Simulation summary

At the DFT-HSE06 level, a (101) thin film of PdRu2Hf3 (approximately 12 Å thick, {310} in cubic notation, with cobalt replacing the outermost ruthenium) shows a mean density of states in a window of roughly ±0.2 eV centred on E_F of 0.474 states/eV per atom, a spin polarization ratio near the Fermi energy of 16.33 % and a maximum spin magnetic moment on a single atom of 1.506 μ_B. At the DFT-PBEsol level, the (11-20) AlPtSr2 surface (No. 160) (10.8 Å thin film) shows a mean density of states in a window of roughly ±0.2 eV centred on E_F of 0.828 states/eV per atom.